Calculated properties

formula	symmetry	method	width of the transparency window above the lowest plasmon [eV]	hyperbolic bandwidth [eV]	C*	L* colour parameter	redness (a*)	CIE b*
hexagonal BaAg₅	P6/mmm	r²SCAN	0.00	0.00	8	88	-1	8
rhombohedral Ba₈O₇	R3̄m	r²SCAN	0.00	0.00	6	34	-1	-6
rhombohedral Li₁₇Mg₅Pd₇Ge₇Te₄	R3m	r2SCAN+rVV10	0.00	0.07	25	45	15	-20
trigonal DyAl₂C₂	P3̄m1	r²SCAN	0.01	1.48	12	57	10	6
tetragonal BaLaZrTiN₄	P4mm	r2SCAN+rVV10	0.00	0.00	8	53	-5	-6
MgAgSn	F-43m	r²SCAN	0.00	0.00	31	60	2	-31
Sn2SbO6	P42/mnm	r²SCAN	0.33	0.00	21	41	7	20
tetragonal Li₃MgHf₈Zr₄N₁₆	I4/mmm	r²SCAN	0.42	0.00	23	35	14	-18